Calculated properties

compound  symmetry  case  functional  remark  result
AlNi2Gd2  Immm  -  r²SCAN  not an altermagnet  current spin polarization along the optimal direction 0.00 %; largest altermagnetic band splitting 0.00 eV; mean altermagnetic band splitting 0.000 eV
ordered Ba0.5Ca0.5ZnGe  P-3m1  spin polarisation off  r²SCAN  -  shear modulus 38.7 GPa; Young modulus 92.4 GPa
Li4CaB2O6  Pnnm  -  HSE  -  theoretical smallest direct band-gap energy E_g,dir 6.69 eV
ordered Hf0.75Zr0.25C  Pm-3m  -  r²SCAN  -  ΔE_f -1.1 eV atom⁻¹